{"formula": "RhCl(PF3)2 + HN(CH3)2 → Rh(N(CH3)2)(PF3)2 + HCl (protonolysis, gas phase)", "xc": "ωB97X-D3(BJ)", "Rh-N distance (new bond in the first product) [Å]": 1.91, "Rh-N Mayer bond order (new bond in the first product)": 0.93, "Hirshfeld charge on the Rh in the first product [e]": 0.11, "H-Cl distance (new bond in the second product) [Å]": 1.28, "H-Cl Mayer bond order (new bond in the second product)": 0.99}